First-principles data

| Crystal | Symmetry | System | Method | Remark | Result |
|---|---|---|---|---|---|
| Zr2N2Te | P63/mmc | - | SCAN | - | density of states within about 0.2 eV of the Fermi level 0.095 states/eV per atom |
| tetragonal Ta6Mo | I4/mmm | - | WC | - | density of states within about 0.2 eV of the Fermi level 1.161 states/eV per atom |
| YZr2Ge4 | Immm | - | HISS+SOC | - | density of states within about 0.2 eV of the Fermi level 0.286 states/eV per atom |
| orthorhombic NbPt | Pmma | [001], [100] shear strain component = +1.5% | PBEsol | - | density of states within about 0.2 eV of the Fermi level 0.835 states/eV per atom; mean Fermi velocity 4.105 10⁵ m/s; energy relative to the unstrained cell 1.328 meV/atom; shear stress 1.773 GPa |
| orthorhombic CaVCrB6 | Imm2 | +0.8% equibiaxial strain in (001) | HSE06 | - | density of states within about 0.2 eV of the Fermi level 0.292 states/eV per atom; energy relative to the unstrained cell 1.709 meV/atom; mean in-plane stress, positive in tension 3.627 GPa |
| monoclinic ordered Mg0.5Hg0.5Se | C2/m | - | BLYP | - | density of states within about 0.2 eV of the Fermi level 0.312 states/eV per atom |
| Ni2ZnSi2 | C2/m | - | revTPSS | - | density of states within about 0.2 eV of the Fermi level 0.317 states/eV per atom |
| Ti2VMo2 | R-3m | - | PBEsol | - | density of states within about 0.2 eV of the Fermi level 1.267 states/eV per atom; shear modulus (Hill average) 53.47 GPa; Young's modulus (Hill average) 146.2 GPa; elastic constant C11 248.2 GPa; elastic constant C12 155.7 GPa; elastic constant C13 142.5 GPa |
| tetragonal AuInOSe | P4mm | - | PBEsol | - | density of states within about 0.2 eV of the Fermi level 0.362 states/eV per atom |
| V2WMn2 | R-3m | - | r2SCAN+rVV10 | doubtful: a missing or small moment may come from starting with too little spin, or none | density of states within about 0.2 eV of the Fermi level 0.806 states/eV per atom |
| monoclinic VTiNbS6 | Cm | under uniaxial strain of -2.25% in the [010] direction, other dimensions fixed | r2SCAN+D3(BJ) | - | density of states within about 0.2 eV of the Fermi level 0.190 states/eV per atom; spin polarisation near the Fermi level 45.32 %; largest spin moment on one atom 1.207 μB |
| tetragonal Mn2ZnGa | P4/mmm | - | PBEsol+SOC | - | density of states within about 0.2 eV of the Fermi level 0.528 states/eV per atom; largest spin moment on one atom 2.619 μB; largest orbital moment on one atom, in size 0.014 μB |